{"compound": "SnAu2SbBi2", "space_group": "Cm, monoclinic", "system": "at a pressure of 1 GPa", "method": "GGA-PBEsol", "lattice constant a [angstrom]": 7.903, "unit-cell edge length b [angstrom]": 4.590, "cell length c [angstrom]": 9.208, "mass per unit volume [g/cm^3]": 10.99, "mean NN distance [angstrom]": 2.840, "min. Sn–1NN distance [angstrom]": 2.790}
{"compound": "Ti4Co2AgIn4", "space_group": "P2/m, monoclinic", "method": "r²SCAN", "lattice constant a [angstrom]": 7.237, "unit-cell edge length b [angstrom]": 3.081, "cell length c [angstrom]": 8.683, "mass per unit volume [g/cm^3]": 7.533, "mean NN distance [angstrom]": 2.580, "β (conventional cell) [degrees]": 93.86}
{"compound": "CmPd3", "space_group": "Pm-3m, cubic", "method": "GGA-PBEsol", "lattice constant a [angstrom]": 4.088, "mass per unit volume [g/cm^3]": 13.77, "mean NN distance [angstrom]": 2.891}
{"compound": "YCuF6", "space_group": "R-3, rhombohedral", "method": "r²SCAN", "lattice constant a [angstrom]": 5.131, "cell length c [angstrom]": 14.23, "mass per unit volume [g/cm^3]": 4.091, "mean NN distance [angstrom]": 1.923}
{"compound": "Nb2W3Ni", "space_group": "C2, monoclinic", "system": "at a pressure of 8 GPa", "method": "r²SCAN", "lattice constant a [angstrom]": 5.233, "unit-cell edge length b [angstrom]": 7.952, "cell length c [angstrom]": 5.181, "mass per unit volume [g/cm^3]": 14.21, "mean NN distance [angstrom]": 2.641, "average of the 12 shortest interatomic distances from the Nb site [angstrom]": 2.854}
{"compound": "In5AlN3P3", "space_group": "P3m1", "method": "r²SCAN", "lattice constant a [angstrom]": 3.795, "cell length c [angstrom]": 18.68, "mass per unit volume [g/cm^3]": 5.243, "mean NN distance [angstrom]": 2.221}
{"compound": "MnAu5", "space_group": "Pmmn, orthorhombic", "system": "moments aligned ferromagnetically", "method": "r²SCAN", "lattice constant a [angstrom]": 3.949, "unit-cell edge length b [angstrom]": 8.882, "cell length c [angstrom]": 5.896, "mass per unit volume [g/cm^3]": 16.70, "mean NN distance [angstrom]": 2.847}
{"compound": "Hf6CoSe2", "space_group": "P-62m, hexagonal", "system": "+2.4% [1-100] uniaxial strain", "method": "r²SCAN", "lattice constant a [angstrom]": 7.562, "cell length c [angstrom]": 3.467, "mass per unit volume [g/cm^3]": 12.65, "mean NN distance [angstrom]": 2.698, "min. Co–1NN distance [angstrom]": 2.510, "first-shell Co bond distance (max.) [angstrom]": 2.530}
{"compound": "Ba2CuO3", "space_group": "Immm, orthorhombic", "system": "-2.4% [010] uniaxial strain", "method": "r²SCAN", "lattice constant a [angstrom]": 3.829, "unit-cell edge length b [angstrom]": 4.017, "cell length c [angstrom]": 13.15, "mass per unit volume [g/cm^3]": 6.342, "mean NN distance [angstrom]": 2.207, "min. Cu–1NN distance [angstrom]": 1.941}
{"compound": "BaVAs2O8", "space_group": "C2/m, monoclinic", "system": "at a pressure of 5 GPa", "method": "r²SCAN", "lattice constant a [angstrom]": 7.883, "unit-cell edge length b [angstrom]": 5.407, "cell length c [angstrom]": 7.541, "mass per unit volume [g/cm^3]": 4.853, "mean NN distance [angstrom]": 1.788, "min. O–1NN distance [angstrom]": 1.664}
{"compound": "NbMoN2", "space_group": "P-6m2, hexagonal", "method": "r²SCAN", "lattice constant a [angstrom]": 2.912, "cell length c [angstrom]": 5.701, "mass per unit volume [g/cm^3]": 8.604, "mean NN distance [angstrom]": 2.195}
{"compound": "Ta6CrOsRu4", "space_group": "Immm, orthorhombic", "system": "at a pressure of 6 GPa", "method": "r²SCAN", "lattice constant a [angstrom]": 4.362, "unit-cell edge length b [angstrom]": 6.364, "cell length c [angstrom]": 13.15, "mass per unit volume [g/cm^3]": 15.76, "mean NN distance [angstrom]": 2.670, "min. Ru–1NN distance [angstrom]": 2.678}
{"compound": "InSe (indium monoselenide)", "space_group": "C2/m, monoclinic", "system": "+2% [100] uniaxial strain", "method": "HSE06+D3", "lattice constant a [angstrom]": 11.75, "unit-cell edge length b [angstrom]": 4.075, "cell length c [angstrom]": 4.938, "mass per unit volume [g/cm^3]": 5.801, "mean NN distance [angstrom]": 2.672, "min. Se–1NN distance [angstrom]": 2.672, "experimental value": "unstrained InSe (phase not stated): density = 5.55 g/cm³"}
{"compound": "Pb3CdSe4", "space_group": "Amm2, orthorhombic", "system": "at a pressure of 4 GPa", "method": "r2SCAN+rVV10", "lattice constant a [angstrom]": 8.590, "unit-cell edge length b [angstrom]": 4.051, "cell length c [angstrom]": 11.61, "mass per unit volume [g/cm^3]": 8.627, "mean NN distance [angstrom]": 2.781, "min. Se–1NN distance [angstrom]": 2.656}
{"compound": "Sr2Ag2PSb", "space_group": "P-6m2, hexagonal", "system": "at a pressure of 2 GPa", "method": "r²SCAN", "lattice constant a [angstrom]": 4.580, "cell length c [angstrom]": 8.293, "mass per unit volume [g/cm^3]": 5.994, "mean NN distance [angstrom]": 2.862, "min. P–1NN distance [angstrom]": 2.644, "first-shell P bond distance (max.) [angstrom]": 2.644}
{"compound": "C8H6N2O2Te4", "space_group": "P-1, triclinic", "system": "-3% (010) biaxial strain", "method": "r2SCAN+D3(BJ)", "lattice constant a [angstrom]": 4.115, "unit-cell edge length b [angstrom]": 6.950, "cell length c [angstrom]": 11.20, "mass per unit volume [g/cm^3]": 3.638, "mean NN distance [angstrom]": 1.364, "min. Te–1NN distance [angstrom]": 2.037}